Simulation summary

compound  symmetry  case  functional  work function [eV]
YHf2N3  I4/mmm, #139  (112)-oriented surface  r2SCAN  2.2
PaAu2Sn  I4/mmm, #139  (102)-oriented surface  r2SCAN  3.9
Y2RhIrTe2  I-42d, #122  (110)-oriented surface  r2SCAN+rVV10  3.4
Ta3NbTc4  Im-3m, #229  (100)-oriented surface  r2SCAN  3.1
Li3Mo2N4  R-3m, #166  (0001)-oriented surface  r2SCAN  1.8
Lu5Ir3  P63/mcm, #193  (10-12)-oriented surface  r2SCAN  3.4
La2YMg2  R-3m, #166  (01-15)-oriented surface  r2SCAN  3.1
BaGe3  P63/mmc, #194  (10-10)-oriented surface  r2SCAN  2.1
Be7B3  Im-3m, #229  (111)-oriented surface  r2SCAN  4.2
Ca6Ta7N14  P-1, #2  (12-2)-oriented surface  r2SCAN  2.0
NbReTe  F-43m  (110) surface  r2SCAN  3.9
Pt2Mo-type MoNi2  Immm  (101) surface, no spin  r2SCAN  5.0